DFT results

Formula	Symmetry	System	measured	Method	Result
FeMnNiZnSm2Ba2O10	#115	-	-	r²SCANh	density 6.90 g/cm³
TiO4C	#5	-	-	r²SCAN+rVV10	density 2.65 g/cm³; energy above competing phases 36 meV/atom; cohesive energy 6.35 eV/atom
Ba4Sr2Ir3Ta3O18	P-3m1	-	-	r²SCAN	density 8.98 g/cm³; energy above competing phases 24 meV/atom; cohesive energy 6.27 eV/atom
pyroxmangite (MnSiO3)	-	-	MnSiO3 (rhodonite, P-1): density 3.6 g/cm³	r²SCAN+U	density 3.75 g/cm³; energy above competing phases -5 meV/atom
Ag3As	#44	-	-	r²SCAN+rVV10	density 9.46 g/cm³; cohesive energy 3.03 eV/atom; states at Fermi level 0.218 per eV per atom
Re3W2C	#187	-	-	r²SCAN	density 19.12 g/cm³; energy above competing phases 145 meV/atom; cohesive energy 7.62 eV/atom; states at Fermi level 0.83 per eV per atom
InAuNa2As2	#11	-	-	r²SCAN+rVV10	density 6.30 g/cm³; energy above competing phases 76 meV/atom; cohesive energy 2.89 eV/atom; states at Fermi level 0.04 per eV per atom
InCo2Zr2	#127	-	-	r²SCAN	density 7.91 g/cm³; energy above competing phases 1 meV/atom; cohesive energy 4.99 eV/atom; states at Fermi level 0.74 per eV per atom
Cd3TeO5	#14	-	-	r²SCAN+rVV10	density 7.09 g/cm³; energy above competing phases 101 meV/atom; cohesive energy 3.52 eV/atom
GaZnYO4	#12	-	-	r²SCAN	density 5.59 g/cm³; energy above competing phases 43 meV/atom; cohesive energy 5.42 eV/atom
BiTeF	#156	-	-	r²SCAN+rVV10	density 7.94 g/cm³; energy above competing phases 95 meV/atom; cohesive energy 3.19 eV/atom
Ge4O7	P21/c	-	-	r²SCAN	density 5.77 g/cm³; cohesive energy 4.93 eV/atom
BaLa3O3	Pm-3m	-	-	r²SCAN	density 6.80 g/cm³; energy above competing phases 200 meV/atom; cohesive energy 5.62 eV/atom; states at Fermi level 0.60 per eV per atom
CrInO3	#148	-	-	r²SCAN+U	density 6.36 g/cm³
Al2LaPBr6	#13	-	-	r²SCAN+rVV10	density 3.59 g/cm³; cohesive energy 3.88 eV/atom
Mo5Si3C	P63/mcm	-	-	r²SCAN	density 8.01 g/cm³; energy above competing phases 41 meV/atom; cohesive energy 5.84 eV/atom; states at Fermi level 0.51 per eV per atom
MgBH3	Pnma	-	-	r²SCAN	density 1.42 g/cm³; energy above competing phases 89 meV/atom; cohesive energy 3.16 eV/atom
MgB2O4	#21	-	-	r²SCAN	density 3.39 g/cm³; energy above competing phases 248 meV/atom; cohesive energy 6.15 eV/atom
CsKP2	P212121	-	-	r²SCAN+rVV10	density 3.10 g/cm³; energy above competing phases 22 meV/atom; cohesive energy 2.75 eV/atom
Sc9C2S8	P-1	no spin	-	r²SCAN	density 3.52 g/cm³; cohesive energy 5.82 eV/atom; states at Fermi level 0.544 per eV per atom
Sc3BSe6	#12	-	-	r²SCAN+rVV10	density 4.42 g/cm³; energy above competing phases 42 meV/atom; cohesive energy 5.01 eV/atom
CuWSi	#62	-	-	r²SCAN	density 11.68 g/cm³; energy above competing phases 159 meV/atom; cohesive energy 5.51 eV/atom; states at Fermi level 0.58 per eV per atom
Ba2V5As5	I4/m	-	-	r²SCAN	density 5.44 g/cm³; energy above competing phases 54 meV/atom; cohesive energy 4.27 eV/atom; states at Fermi level 0.33 per eV per atom
MoV2O4	#9	-	-	r²SCAN+U	density 5.77 g/cm³; energy above competing phases 136 meV/atom